DFT results

r²SCAN gives monoclinic La4Sr3O9(201) surface [No. 9] (La termination above 2 O and LaO, from the bulk band edges) an E_vac − E_CBM of -0.40 eV.

HSE gives the (010) surface of RuSbAs [Pmn21] (ending in As over Ru, from the bulk band edges) an E_vac − E_CBM of 4.94 eV.

r²SCAN predicts that orthorhombic MoYB4(010) surface [No. 55] (B termination above B and Y, from the bulk band edges) has an E_vac − E_CBM of 4.08 eV.

HSE predicts that the (010) surface of Ca2CrNbO6 [P21/c] (ending in 2 O over Ca, from the bulk band edges) has an E_vac − E_CBM of 3.05 eV.

HSE predicts that triclinic AsTeS2(010) surface [No. 1] (S termination above Te, from the bulk band edges) has an E_vac − E_CBM of 3.74 eV.

HSE gives the (101) surface plane of tetragonal palladium(II) oxide chloride (Pd2OCl2) [No. 141] (a half layer of Pd termination above Cl, from the bulk band edges) an E_vac − E_CBM of 4.46 eV.

r2SCAN+rVV10 gives cubic ordered Mg0.25Hg0.75Te(110) surface [No. 215] (Hg2Te2 termination above MgHgTe2, from the bulk band edges) an E_vac − E_CBM of 4.99 eV.

r²SCAN predicts that orthorhombic WHoB4(010) surface [No. 55] (B termination above B and Ho, from the bulk band edges) (remark: 4f levels left out) has an E_vac − E_CBM of 4.27 eV.

r²SCAN gives the (100) surface of Bi2Al4O9 [Pbam] (ending in Bi over AlO2, from the bulk band edges) an E_vac − E_CBM of 1.77 eV.

r²SCAN predicts that hexagonal GaCoLa3S7(10-10) surface [No. 173] (a half layer of Co termination above S, S, LaS, LaS, GaS, La, S, S, S, S, La, GaS, LaS, LaS, S, S and 2 Co, from the bulk band edges) has an E_vac − E_CBM of 4.37 eV.

r2SCAN+rVV10 gives the (01-18) surface of PbSnTe2 [R3m] (ending in Pb over Te, from the bulk band edges) an E_vac − E_CBM of 3.71 eV.

r²SCAN gives brannerite-type magnesium metavanadate(001) surface [No. 12] (O termination above V, from the bulk band edges) an E_vac − E_CBM of 4.41 eV.

r2SCAN+rVV10 gives cubic Bi4Au3La3(110) surface [No. 220] (2 Bi termination above LaAu, from the bulk band edges) an E_vac − E_CBM of 4.19 eV.

HSE gives orthorhombic SnCdCu2Se2S2(100) surface [No. 42] (CdSnS2 termination above Cu2Se2, from the bulk band edges) an E_vac − E_CBM of 4.51 eV.

r²SCAN gives the (010) surface plane of orthorhombic ditantalum pentoxide (Ta2O5) [No. 59] (O termination above TaO, from the bulk band edges) an E_vac − E_CBM of 4.33 eV. When Ta2O5 (phase not stated) is measured, the electron affinity is 3.3 eV.

HSE predicts that trigonal AgSbTeO6(11-24) surface [No. 163] (O termination above AgSbTeO4, from the bulk band edges) has an E_vac − E_CBM of 5.18 eV.

r²SCAN gives the (100) surface of Mg2SnO4 [P4122] (ending in Mg (out of Mg2O2) over 2 O, from the bulk band edges) an E_vac − E_CBM of 2.43 eV.

HSE gives orthorhombic TaBaRbS4(100) surface [No. 62] (S (out of BaS) termination above Ba, from the bulk band edges) an E_vac − E_CBM of 1.76 eV.

HSE gives antiferroelectric lead(II) zirconate(010) surface (2 O termination above O, from the bulk band edges) an E_vac − E_CBM of 2.01 eV.

HSE predicts that the (12-30) surface of Gd3MnAlS7 [P63] (ending in 2 S over S, from the bulk band edges) has an E_vac − E_CBM of 3.78 eV.

HSE gives perovskite lanthanum indium oxide(001) surface (2 O termination above O, from the bulk band edges) an E_vac − E_CBM of 2.05 eV.

r²SCAN gives tetragonal Sn2ZnBeAs4(001) surface [No. 82] (a half layer of As termination above ZnSn, from the bulk band edges) an E_vac − E_CBM of 4.27 eV.

r²SCAN predicts that trigonal TcCs2F6(10-10) surface [No. 164] (Cs termination above F, from the bulk band edges) has an E_vac − E_CBM of 2.08 eV.

HSE gives trigonal CrTbTeO6(10-10) surface [No. 163] (Cr (out of CrTe) termination above a half layer of O, a half layer of O, Te (out of CrTe) and Tb2O4, from the bulk band edges) (remark: 4f levels left out) an E_vac − E_CBM of 2.27 eV.